Calculated properties

Crystal & Space group & Case & Functional & Result \\
\hline
CoPtAl & Cmcm & - & r2SCAN & volume 14 Å^3/atom \\
Ni2GeO4 & Fd-3m & temperature: 300, grain: 1 & Boltzmann equation in r²SCAN+U & mean relative phonon linewidth at 300 K (BTE, r2SCAN+U) 0.93 %; coherence fraction κ$_{C}$/κ$_{L}$ at 300 K (r2SCAN+U, BTE) 1.49 % \\